Calculated properties

| Crystal | Space group | Case | Theory | Remark | Lattice thermal conductivity at 300 K for a defect concentration of 1 × 10¹⁷ cm⁻³ [W/(m·K)] | 300 K lattice thermal conductivity at a defect density of 1E18 cm-3 [W/(m·K)] | Lattice thermal conductivity at 300 K for a defect concentration of 1 × 10¹⁹ cm⁻³ [W/(m·K)] | Lattice thermal conductivity at 300 K for a defect concentration of 1 × 10²⁰ cm⁻³ [W/(m·K)] | Phononic thermal conductivity at 300 K with 1 × 10²¹ defects per cubic centimetre [W/(m·K)] |
|---|---|---|---|---|---|---|---|---|---|
| 4H-CSi | P6₃mc | vanadium substitutional on silicon, 4H polytype, quasi-cubic (k) Si site, charge -1, 2 unpaired electrons, no free-carrier scattering, averaged over directions | PBEsol (partly with r2SCAN force constants) + T-matrix and Boltzmann transport | the same calculation in r2SCAN missed its lab check on dopants that give free carriers; the defect's scattering is probably a little low; leaves out scattering by the defect's spin or reorientation; from a small supercell, whose images affect the defect strongly; sensitive to a small gap between the defect's levels | 423 | 408 | 335 | 198 | 87.6 |